{"compound": "a-In-Zn-O (cation ratio In:Zn = 1:3)", "system": "O atom (bonded to 4 Zn at 1.94 to 2.05 Å), defect-free, quenched sample 7", "method": "LAK on r2SCAN geometries", "remark": "such values missed their lab check; a learned potential made the glass", "¹⁷O quadrupole coupling constant (C_Q) [MHz]": 2.11}
{"compound": "single quintuple layer of Al₂Se₂Te in the α-In₂Se₃ type with Se-Al-Se-Al-Te atomic sheets from the bottom", "system": "the polar form is the one with its fourfold metal below, in the reversed form with its fourfold metal above, on the polar form's lattice", "method": "LDA", "remark": "not checked against measurements", "ΔV (vacuum above minus vacuum below) [V]": 1.831}
{"compound": "aqueous H₂O₂ oxidation of the Si-C bond in a Si(OSiH₃)(OH)₂-CH₃ cluster representing low-k SiCOH", "system": "3 further explicit waters, etchant at 1 mol/L, multistep oxidation", "method": "ωB97M-V/SMD//B3LYP-D4", "remark": "this method missed its lab check; the change with temperature is unreliable; probably too high, as this functional overestimates saddles with a long O-O bond", "overall free-energy barrier ΔG‡ (80 °C, largest climb from the reactants or any earlier minimum) [kJ/mol]": 181.8, "log10 of the Eyring rate constant per bond (s⁻¹) at 80 °C and 1 M etchant": -14.0}
{"compound": "monoclinic hafnium oxide", "system": "F(O)-Y(Hf), in its lowest form at each charge", "method": "DD-r2SCAN", "remark": "the supercell may bias an open shell's anisotropy; not checked against measurements", "dE_f/dε_∥ ((001) biaxial strain, tension positive, charge state +1, E_F = E_VBM) [meV/%]": -122, "strain derivative of the defect formation energy under uniaxial tension along [100], charge state +1, Fermi level at the VBM [meV/%]": -23}
{"compound": "conversion of CH₃C(O)OOH and Si(OH)₃(SbH₂) to CH₃COOH and Si(OH)₃(OSbH₂) in an aqueous medium", "system": "undissociated molecules at 1 mol/L in pure water, no explicit solvent", "method": "r2SCAN-D4/SMD//B3LYP-D4", "remark": "checked against only a few measurements", "ΔG_rxn at 25 °C [kJ/mol]": -419.7}
{"compound": "zinc blende gallium arsenide", "space_group": "F-43m, No. 216", "system": "S(As)-Zn(Ga), in its lowest form at each charge", "method": "DD-r2SCAN", "algebraically smallest eigenvalue of P_ij, the elastic dipole tensor, in the 0 charge state (positive if the crystal expands) [eV]": -2.4, "intermediate principal elastic dipole component, charge 0 (sign convention: positive = expansive) [eV]": -2.1, "largest eigenvalue of the defect force-dipole tensor at charge 0 (positive when the defect expands the lattice) [eV]": -2.1}
{"compound": "a Si dangling bond (backed by three Si) near the interface of HfO2 on Si(001)", "system": "0.7 Å into the Si from interface 2, the lower (001) face of Si against HfO2, total charge 0, reaction: Si-H + NH3 → Si-NH2 + H2", "method": "r2SCAN + harmonic transition-state theory", "remark": "one path at one site in one model; an end point may not be fully relaxed; more than one step, with one saddle converged; the products have a lower arrangement; only H's modes are counted; no tunnelling; not checked against measurements", "hydrogen/deuterium rate ratio of the back reaction at 125 °C": 0.9, "hydrogen/deuterium rate ratio of the back reaction at 400 °C": 1.2}
{"compound": "tetragonal Ta₄N₅", "space_group": "I4/m, No. 87", "system": "Oᵢ, under 1 bar each of H2O and H2, if no compound forms", "method": "PBEsol on rescaled r2SCAN geometries", "remark": "not checked against measurements", "log10 of the equilibrium concentration of dissolved O in atoms per host atom at 100 °C": -50.5, "log10 of the equilibrium concentration of dissolved O in atoms per host atom at 400 °C": -29.1, "log10 of the equilibrium concentration of dissolved O in atoms per host atom at 800 °C": -19.1}
{"compound": "interstitial Zr atom in amorphous hydrogenated silicon carbonitride, a-SiCN:H, containing 39 at.% H", "system": "charge +1, Fermi level at mid-gap, mean over cells' lowest sites", "method": "HSE06 on r2SCAN geometries", "remark": "not checked against measurements; the glass is a bond-switching model", "dissolution energy with respect to a free Zr atom [eV]": -4.88}
{"compound": "acid–base equilibrium [Pt(C₃H₄N₂)(H₂O)₃]²⁺ ⇌ H⁺ + [Pt(C₃H₄N₂)(OH)(H₂O)₂]⁺ in aqueous medium", "system": "ligand, in any protonation state: pyrazole", "method": "r2SCAN-D4/SMD//B3LYP-D4 with 12 explicit outer waters", "remark": "the same calculation in ωB97M-V/SMD missed its lab check; the method's mean absolute error on like measurements is 2.6 log units", "pK_a at 25 °C": 2.8}
{"compound": "silicon-rich a-SiN:H ([H] = 13 at.%, cell composition Si₅₂N₅₆H₁₆)", "system": "reaction Si-N + HCl → Si-Cl + H-N of one molecule with one Si-N bond, at one 1.73 Å bond picked as typical, with the attacked Si bonded to 1 H, 2 N and 1 Si, and the leaving N to 3 Si at angles of 108° and 127° to the bond", "method": "r2SCAN on r2SCAN+rVV10 geometries", "remark": "not checked against measurements; the glass is a bond-switching model", "energy of the pre-reaction complex relative to the gas-phase molecule and the bare glass [eV]": -0.12}
{"compound": "bixbyite indium oxide", "system": "P(O), charge +2, spin 1/2, about C1 symmetry, nucleus: O with 4 In at 2.13 to 2.24 Å, 3.55 Å from the atom with the most spin", "method": "HSE06", "remark": "this charge is never the stable one", "oxygen-17 hyperfine interaction tensor eigenvalue closest to zero [MHz]": -5.90, "intermediate-magnitude principal value of the ¹⁷O hyperfine tensor [MHz]": -5.98, "¹⁷O A-tensor eigenvalue of largest magnitude [MHz]": -21.1, "core contribution to the ¹⁷O Fermi contact term [MHz]": 4.18}
{"compound": "bilayer of WSiGeN4 (N-Si-N-W-N-Ge-N from the bottom) on WSiGeN4 (N-Ge-N-W-N-Si-N from the bottom) in AbBcBbA BaAcAaB stacking", "system": "sites lettered from the bottom, anions in capitals", "method": "rev-vdW-DF2", "remark": "not checked against measurements", "d_int (distance between the layers' facing atomic planes) [angstrom]": 2.856, "interlayer shear mode of rigid layers [cm⁻¹]": 21.2, "layer-breathing mode (LBM) frequency for rigid layers [cm⁻¹]": 27.2}
{"compound": "V_O defect in the interface region of a-La₂O₃ on a-SiO₂", "system": "4.0 Å into the amorphous La2O3 from interface 2, at a site bonded to 4 La", "method": "HSE06", "remark": "one site in one model", "total spin moment in charge state 0 [μB]": 0.00, "shortest La-La distance across the vacancy in charge state 0 [angstrom]": 3.77}
{"compound": "[Hf(H₃SiO₄)₂(H₂O)₆]²⁺ in aqueous solution", "system": "dodecahedral, singlet, ligand bound by 2 O, protonated at O ×6; ligand, in any protonation state: silicate", "method": "B3LYP-D4/C-PCM with no outer waters", "distance from Hf to the nearest O donor atom of the ligand [angstrom]": 2.017, "longest Hf–O(L) distance [angstrom]": 2.022, "length of the shortest Hf–OH₂ bond [angstrom]": 2.281, "greatest hafnium–oxygen bond length to an aqua ligand [angstrom]": 2.349}
{"compound": "non-crystalline SiCN hydrogenated to 21 at.% H (cell formula Si₄₆N₃₂C₂₆H₂₈)", "system": "one NH3 molecule, at one cell's bottleneck, in a ring of 7 Si, 2 C and 5 N atoms, centred 1.33 Å from the nearest atom of the undisturbed glass, closest contact H to H 1.70 Å", "method": "r2SCAN+rVV10", "remark": "not checked against measurements; the glass is a bond-switching model; bonds of the glass change; for the intact gas, which may also react with the glass; counted from a lower form of the glass; a lower path may be missing", "permeation barrier (highest point on the lowest-barrier path through the glass, relative to the free gas) [eV]": 2.59, "percolation barrier for diffusion through the glass, measured from the deepest site [eV]": 3.47, "ZPVE contribution to the permeation energy barrier [eV]": 0.14}
{"compound": "clean CoSi₂(111) surface with Si–Co–Si trilayer termination", "system": "surface Co atom (bonded to 7 Si, and to Cl of the adsorbate; 0.5 Å below the adsorbate-free surface's top heavy atom; one of 2 alike) beside intact adsorbed MoCl5, coverage 0.91 per nm²", "method": "RPBE ΔSCF on r2SCAN+rVV10 geometries", "remark": "its lab check passed, but had no case like this; at best metastable, as a reacted form is lower", "Co 2p3/2 CLS relative to the substrate component [eV]": -0.28}
{"compound": "free pair of neutral lutetium atoms", "system": "lowest electronic state found, relative to the separate atoms", "method": "scalar-relativistic Hartree-Fock", "remark": "not checked against measurements", "interaction energy ΔE_int at 0.9 Å [eV]": 429.3, "interaction energy ΔE_int at 1 Å [eV]": 258.8, "interaction energy ΔE_int at 1.1 Å [eV]": 161.1, "interaction energy ΔE_int at 1.2 Å [eV]": 103.3, "interaction energy ΔE_int at 1.3 Å [eV]": 67.89, "interaction energy ΔE_int at 1.4 Å [eV]": 45.61}
{"compound": "cubic scandium oxide", "space_group": "Ia-3, No. 206", "system": "Moᵢ", "method": "r2SCAN with HSE06 band edges", "remark": "a lower state may be missing; such peaks were too low in GaN", "PL peak position for radiative hole capture by the +1 charge state [eV]": 2.08}
{"compound": "α-cristobalite SiO2(101) with 4.9 single silanols per nm²", "system": "surface O atom (bonded to H and Si, and to Ga of the adsorbate; level with the adsorbate-free surface's top heavy atom) beside the adsorbed product of the step O-GaEt2* → O-Ga(CH2CH2)* + C2H6 (earlier: GaEt3 binds at O-H and loses Et as C2H6), coverage 0.61 per nm²", "method": "HSE06 ΔSCF on r2SCAN+rVV10 geometries", "remark": "its lab check passed, but had no case like this; the product may have lower forms", "BE(O 1s) relative to E_vac of the surface prior to adsorption (single-line experimental calibration) [eV]": 539.70, "O 1s CLS relative to the substrate component [eV]": 1.75}
{"compound": "hydrogen interfacial diffusion at the coincidence-lattice interface of Cu(111) against O-terminated SiO₂ α-quartz (0001)", "system": "matched at 4:1 surface cells, rotated by 0°, SiO2 strained by 2.8% and 2.8%", "method": "PBEsol", "remark": "the same calculation in r2SCAN missed its lab check; an idealized interface", "energy barrier for interstitial hydrogen migration parallel to [-101] [eV]": 1.16, "energy barrier for interstitial hydrogen migration parallel to [1-21] [eV]": 1.18}
{"compound": "theta-alumina", "space_group": "C2/m, No. 12", "system": "Mg(Al)-Mg(Al), charge 0, spin 1, on the Al site with 6 O at a mean 1.93 Å and the Al site with 6 O at a mean 1.93 Å, about Ci symmetry, nucleus: O with 2 Al at 1.82 to 1.96 Å and 1 Mg at 2.13 Å, with the most spin, mean of 2 alike", "method": "HSE06", "integrated p spin density inside the atomic PAW sphere [electrons]": 0.646}
{"compound": "BPSG (Si₂₈B₆P₄O₇₅ model, Si:B:P = 14:3:2)", "system": "reaction P-O + HCl → P-Cl + H-O of one molecule with one P-O bond, mean over 3 typical bonds", "method": "PBE0-D3(BJ) on r2SCAN+rVV10 geometries", "remark": "the same calculation in r2SCAN+rVV10 missed its lab check on reaction energies; the glass is a bond-switching model", "E(product) − E(empty glass) − E(free molecule) [eV]": 0.61}
{"compound": "gaseous SiH2Ph", "system": "name: dihydrido(phenyl)silicon", "method": "binary-encounter-Bethe (BEB) theory on G0W0 levels//ωB97X-D3(BJ)", "remark": "this method missed its lab check", "maximum total electron ionization cross section σ_max [Å²]": 18.4}